Task: estimate the HSE06+D3(BJ) result for a neutral La vacancy in La2SeF2Cl2 [R-3m] (28-atom cell) (remark: doubtful: the cell, or its vacuum, may be too small for this result).
Answer: calculated largest energy gap near the Fermi level 1.760 eV, calculated energy gap between occupied and unoccupied states 1.100 eV, net spin magnetic moment per cell 1 μB and largest atomic spin magnetic moment 0.723 μB